With r2SCAN, we obtain for P on the S site (next to 1 Cd and 3 Mg) in ordered Mg0.5Cd0.5S (P3m1) (1 out of 18) a lattice constant a of 4.117 Å, a lattice constant c of 6.577 Å, a mean distance from the doped site to its 4 nearest neighbours of 2.556 Å and a change in volume per atom of 0.542 %.

With PBE, we obtain for SnGeSTe (R3m) a calculated smallest direct gap of 0.195 eV.